HSE06 hybrid DFT gives the complex formed by a carbon substitutional on oxygen and copper at an interstitial site in quartz (SiO₂) [P3₂21] (charge +1, spin 1, about C1 symmetry, nucleus: Si with 3 O at 1.61 to 1.62 Å and 1 C at 1.79 Å, 1.79 Å from the atom with the most spin) (remark: the ground state is unsure; the isotropic part lacks core polarization) a smallest-magnitude principal value of the ²⁹Si hyperfine tensor of 19.3 MHz, a ²⁹Si principal hyperfine coupling constant (intermediate in magnitude) of 21.7 MHz and a largest-magnitude principal value of the ²⁹Si hyperfine tensor of 23.8 MHz. HSE06 hybrid DFT gives the complex formed by a fluorine substitutional on carbon and fluorine at an interstitial site in 4H-SiC (4H polytype, charge +1, spin 1/2, on the quasi-cubic site of C, about C1 symmetry, nucleus: Si with 1 F at 1.76 Å and 3 C at 1.83 to 1.85 Å, 3.51 Å from the atom with the most spin) (remark: probably depends on the cell's size; the isotropic part lacks core polarization) a smallest-magnitude principal value of the ²⁹Si hyperfine tensor of -5.06 MHz, a ²⁹Si principal hyperfine coupling constant (intermediate in magnitude) of -5.24 MHz and a largest-magnitude principal value of the ²⁹Si hyperfine tensor of -28.5 MHz. HSE06 hybrid DFT predicts that the complex formed by antimony on a lattice site and carbon at an interstitial site in diamond cubic Si [Fd-3m] (charge +2, spin 1/2, about Cs symmetry, nucleus: Si with 1 C at 1.82 Å, 2 Si at 2.33 Å and 1 Sb at 2.68 Å, 1.82 Å from the atom with the most spin) (remark: the isotropic part lacks core polarization) has a smallest-magnitude principal value of the ²⁹Si hyperfine tensor of 37.6 MHz, a ²⁹Si principal hyperfine coupling constant (intermediate in magnitude) of 38.7 MHz and a largest-magnitude principal value of the ²⁹Si hyperfine tensor of 39.3 MHz. HSE06 hybrid DFT gives the complex formed by a germanium substitutional on silicon and oxygen at an interstitial site in β-Si₃N₄ (charge -1, spin 1/2, about C1 symmetry, nucleus: Si with 4 N at 1.72 to 1.75 Å, 2.98 Å from the atom with the most spin) (remark: this charge is never the stable one; the isotropic part lacks core polarization) a smallest-magnitude principal value of the ²⁹Si hyperfine tensor of 0.14 MHz, a ²⁹Si principal hyperfine coupling constant (intermediate in magnitude) of 1.89 MHz and a largest-magnitude principal value of the ²⁹Si hyperfine tensor of 1.92 MHz. HSE06 hybrid DFT gives an iron substitutional on silicon in Si₂N₂O [Cmc2₁] (charge -1, spin 5/2, about C1 symmetry, nucleus: Si with 1 O at 1.63 Å and 3 N at 1.67 to 1.74 Å, 2.98 Å from the atom with the most spin, mean of 2 alike) (remark: the isotropic part lacks core polarization) a smallest-magnitude principal value of the ²⁹Si hyperfine tensor of -2.24 MHz, a ²⁹Si principal hyperfine coupling constant (intermediate in magnitude) of -2.63 MHz and a largest-magnitude principal value of the ²⁹Si hyperfine tensor of -4.15 MHz.